Computed values

Cr–Y pair (neutral atoms, isolated), collision: head-on, energy: CM frame, electronic state: lowest found | scalar-relativistic MP2 (remark: not checked against measurements) | distance of closest approach at 1 eV: 2.158 Å | distance of closest approach at 100 eV: 1.015 Å | distance of closest approach at 300 eV: 0.802 Å | distance of closest approach at 1000 eV: 0.578 Å | distance of closest approach at 3000 eV: 0.3987 Å
an isolated pair of neutral Sb and Ba atoms, lowest electronic state found, head-on collision, by centre-of-mass energy | scalar-relativistic LDA (remark: not checked against measurements) | distance of closest approach at 1000 eV: 0.743 Å | distance of closest approach at 3000 eV: 0.535 Å
an isolated pair of neutral F and Ti atoms, lowest electronic state found, head-on collision, by centre-of-mass energy | scalar-relativistic ωB97M-V (remark: not checked against measurements) | distance of closest approach at 1 eV: 1.300 Å | distance of closest approach at 3 eV: 1.257 Å | distance of closest approach at 10 eV: 1.152 Å | distance of closest approach at 30 eV: 0.984 Å | distance of closest approach at 100 eV: 0.756 Å | distance of closest approach at 300 eV: 0.570 Å
Sr–Lu pair (neutral atoms, isolated), collision: head-on, energy: CM frame, electronic state: lowest found | scalar-relativistic PBE0 (remark: not checked against measurements) | distance of closest approach at 1000 eV: 0.687 Å | distance of closest approach at 3000 eV: 0.508 Å
Sc–Ni pair (neutral atoms, isolated), collision: head-on, energy: CM frame, electronic state: lowest found | scalar-relativistic MP2 (remark: not checked against measurements) | distance of closest approach at 100 eV: 0.898 Å | distance of closest approach at 300 eV: 0.697 Å | distance of closest approach at 1000 eV: 0.510 Å | distance of closest approach at 3000 eV: 0.3444 Å
isolated system of two neutral iron atoms, collision: head-on, energy: CM frame, electronic state: lowest found | scalar-relativistic r2SCAN (remark: not checked against measurements) | distance of closest approach at 1000 eV: 0.514 Å | distance of closest approach at 3000 eV: 0.3598 Å
F–Kr pair (neutral atoms, isolated), collision: head-on, energy: CM frame, electronic state: lowest found | scalar-relativistic MP2 (remark: not checked against measurements) | distance of closest approach at 1 eV: 1.872 Å | distance of closest approach at 3 eV: 1.617 Å | distance of closest approach at 10 eV: 1.346 Å | distance of closest approach at 30 eV: 1.100 Å | distance of closest approach at 100 eV: 0.861 Å | distance of closest approach at 300 eV: 0.654 Å
Co–Ni pair (neutral atoms, isolated), collision: head-on, energy: CM frame, electronic state: lowest found | scalar-relativistic MP2 (remark: not checked against measurements; less sure, as one determinant describes the pair poorly; far from CCSD(T), as second order isn't enough) | distance of closest approach at 10 eV: 1.323 Å
an isolated pair of neutral Rb and La atoms, lowest electronic state found, head-on collision, by centre-of-mass energy | scalar-relativistic MP2 (remark: not checked against measurements) | distance of closest approach at 1 eV: 2.640 Å | distance of closest approach at 3 eV: 2.310 Å | distance of closest approach at 10 eV: 1.971 Å | distance of closest approach at 30 eV: 1.631 Å | distance of closest approach at 100 eV: 1.275 Å | distance of closest approach at 300 eV: 0.970 Å
Br–Ru pair (neutral atoms, isolated), collision: head-on, energy: CM frame, electronic state: lowest found | scalar-relativistic r2SCAN (remark: not checked against measurements) | distance of closest approach at 1000 eV: 0.639 Å | distance of closest approach at 3000 eV: 0.4607 Å
O–Ca pair (neutral atoms, isolated), collision: head-on, energy: CM frame, electronic state: lowest found | scalar-relativistic MP2 (remark: not checked against measurements) | distance of closest approach at 1 eV: 1.342 Å | distance of closest approach at 3 eV: 1.285 Å | distance of closest approach at 10 eV: 1.146 Å | distance of closest approach at 30 eV: 0.956 Å | distance of closest approach at 300 eV: 0.561 Å | distance of closest approach at 1000 eV: 0.3546 Å
Ar–Au pair (neutral atoms, isolated), collision: head-on, energy: CM frame, electronic state: lowest found | scalar-relativistic PBE0 (remark: not checked against measurements) | distance of closest approach at 1000 eV: 0.619 Å | distance of closest approach at 3000 eV: 0.4352 Å